First-principles data

P-3m1 MgI2(0001) on F-43m AlAs(111)A by r2SCAN+rVV10 with HSE06 band edges → valence band offset E_v(film) − E_v(substrate) -2.22 eV, conduction band offset E_c(film) − E_c(substrate) -0.06 eV
monoclinic Y2SiO5(10-1) deposited on tetragonal SnO2(110) by r2SCAN+rVV10 with HSE06 band edges → valence band offset E_v(film) − E_v(substrate) 0.21 eV, conduction band offset E_c(film) − E_c(substrate) 3.92 eV
rhombohedral RbLuO2(10-14) deposited on tetragonal Sr2ZnN2(110) by r2SCAN+rVV10 with HSE06 band edges → valence band offset E_v(film) − E_v(substrate) -1.95 eV, conduction band offset E_c(film) − E_c(substrate) 1.60 eV
F-43m CuBr(110) on P-4m2 AlInP2(100) [zincblende (110)], fit 3 by HSE06 (remark: this method missed its lab check) → valence band offset E_v(film) − E_v(substrate) -0.50 eV, conduction band offset E_c(film) − E_c(substrate) -0.50 eV
hexagonal Na3Sb(10-11) deposited on monoclinic HfO2(10-1) by r2SCAN+rVV10 with HSE06 band edges → valence band offset E_v(film) − E_v(substrate) 3.84 eV, conduction band offset E_c(film) − E_c(substrate) -0.93 eV
tetragonal ZnSnP2(100) deposited on tetragonal AlGaAs2(001) [zincblende (100)], lattice match 2 by HSE06 (remark: not checked against measurements) → valence band offset E_v(film) − E_v(substrate) -0.06 eV, conduction band offset E_c(film) − E_c(substrate) -0.11 eV
rhombohedral Ga2O3(0001) deposited on trigonal HfS2(0001) by r2SCAN+rVV10 with HSE06 band edges → valence band offset E_v(film) − E_v(substrate) -0.02 eV, conduction band offset E_c(film) − E_c(substrate) 2.76 eV
cubic Si(110) deposited on tetragonal AlInP2(100) [zincblende (110)], lattice match 3 by r2SCAN+rVV10 (remark: not checked against measurements) → valence band offset E_v(film) − E_v(substrate) 0.43 eV, conduction band offset E_c(film) − E_c(substrate) -0.63 eV
cubic BeSe(100) deposited on tetragonal CdSnP2(100) by r2SCAN+rVV10 with HSE06 band edges → valence band offset E_v(film) − E_v(substrate) -0.93 eV, conduction band offset E_c(film) − E_c(substrate) 1.21 eV
tetragonal ZnSiAs2(110) deposited on tetragonal InGaP2(100) [zincblende (110)] by r2SCAN+rVV10 with HSE06 band edges (remark: not checked against measurements) → valence band offset E_v(film) − E_v(substrate) 0.24 eV, conduction band offset E_c(film) − E_c(substrate) 0.16 eV
orthorhombic KNbO3(100) deposited on rhombohedral RbHoO2(0001) by r2SCAN+rVV10 with HSE06 band edges (remark: 4f levels left out) → valence band offset E_v(film) − E_v(substrate) -2.05 eV, conduction band offset E_c(film) − E_c(substrate) -3.82 eV
orthorhombic BaNb2O6(010) deposited on orthorhombic Sc2S3(001) by r2SCAN+rVV10 with HSE06 band edges → valence band offset E_v(film) − E_v(substrate) -2.78 eV, conduction band offset E_c(film) − E_c(substrate) -0.37 eV
I-42d CdGeAs2(110) on P-4m2 AlInP2(100) [zincblende (110)], fit 3 by HSE06 (remark: this method missed its lab check) → valence band offset E_v(film) − E_v(substrate) 0.70 eV, conduction band offset E_c(film) − E_c(substrate) -1.03 eV
tetragonal CuInSe2(103) deposited on tetragonal AgGaSe2(103), lattice match 2 by r2SCAN+rVV10 with dielectric-dependent hybrid r2SCAN band edges (remark: not checked against measurements) → valence band offset E_v(film) − E_v(substrate) 0.43 eV, conduction band offset E_c(film) − E_c(substrate) -0.40 eV
C2/m BaBiO3(010) on Pnnm RuSb2(110) by r2SCAN+rVV10 with HSE06 band edges → valence band offset E_v(film) − E_v(substrate) 0.16 eV, conduction band offset E_c(film) − E_c(substrate) 0.22 eV
orthorhombic Ca2Si(011) deposited on cubic Y2O3(110) by r2SCAN+rVV10 with HSE06 band edges → valence band offset E_v(film) − E_v(substrate) 4.58 eV, conduction band offset E_c(film) − E_c(substrate) -0.42 eV